Simulation summary

rVV10 gives C₆H₅N₃OS in P2₁ (pressurized to 6 GPa) (remark: doubtful) a CBM effective mass of 6.15 m₀. MS2 gives Cd₆S₂SeTe₃ in Cm (biaxially strained by -2% in the (001) plane) a CBM effective mass of 0.10 m₀. r²SCAN+D3(BJ) gives C2INO in P-1 a CBM effective mass of 2.14 m₀. DFT (r2SCAN) predicts that B₂O₆PbSr in R3̄ has a CBM effective mass of 0.85 m₀. r²SCAN+rVV10 gives Bi₂Ge₂S₂Te₃ in R3m ((0001) biaxial strain, ε_∥ = +1.6%, ε_⊥ = 0) a CBM effective mass of 0.24 m₀. TASK gives Hg₂Pb₃S₅ in I4/mmm a CBM effective mass of 0.22 m₀. DFT (LDA) gives ordered Ba₀.₇₅Ca₀.₂₅Se in P4/mmm (remark: doubtful) a CBM effective mass of 0.36 m₀. r²SCAN+D4 gives C6Cl2N2S4 in P21/c a CBM effective mass of 1.49 m₀. DFT (r2SCAN) gives Pb3HgTe4 in P1 (P1 order with 46% unlike pairs) a CBM effective mass of 0.25 m₀. Experiment gives MoS2 (P63/mmc) an electron mass of 0.85 m_e (approximate, electron-doped surface layer, density of order 1e13 cm-2, ARPES). GFN1-xTB (tight binding) predicts that 3R-MoS2 in R3m (remark: doubtful: it relaxed to a cell whose proportions differ from the given one's by over 8%) has a CBM effective mass of 0.80 m₀. vdW-DF3-opt1 gives C₄H₁₀F₄PbS₂ in P2₁/c (remark: doubtful) a CBM effective mass of 3.44 m₀. r²SCAN+D3(BJ) gives AsCl₅ in P2₁/c (using the SbCl₅ cell parameters) a CBM effective mass of 1.28 m₀. hybrid DFT (HSE06) predicts that Mg2Hg3SeSTe3 in C2221 has a CBM effective mass of 0.11 m₀. DFT (PBEsol) gives AsLi₃O₄ in P4̄3n ((001) biaxial strain, ε_∥ = +3%, ε_⊥ = 0) a CBM effective mass of 0.55 m₀. DFT (PBEsol) predicts that AlBGaP₃ in Cm has a CBM effective mass of 0.34 m₀. r²SCAN+D3(BJ) gives C₂H₃N in P2₁/c (pressurized to 6 GPa) a CBM effective mass of 1.30 m₀. DFT (LDA) gives Cs₂PbS₄Zn₂ in C2/m a CBM effective mass of 0.49 m₀. r²SCAN+rVV10 gives Br in Cmce (at 1 GPa) (remark: doubtful) a CBM effective mass of 1.74 m₀. DFT (r2SCAN) gives ZrSnSi2O8 in I-4 (+3% biaxial strain in the (001) plane, other dimensions held) a CBM effective mass of 0.48 m₀. HSE06+D3 predicts that CTe₂ in P4₂/mnm (remark: doubtful) has a CBM effective mass of 0.74 m₀. TASK gives CuHgInTe₃ in Cm (remark: doubtful: the gap is so narrow that the bands may be inverted) a CBM effective mass of 0.04 m₀. DFT (r2SCAN) gives Al₃As₄In₃P₂ in P3m1 (biaxially strained by +1.5% in the (0001) plane) a CBM effective mass of 0.09 m₀. DFT (r2SCAN) gives BaO₆PbZr₂ in Amm2 (remark: doubtful) a CBM effective mass of 0.71 m₀. r²SCAN+rVV10 gives C₆H₄N₂Se in P2₁/c a CBM effective mass of 2.57 m₀.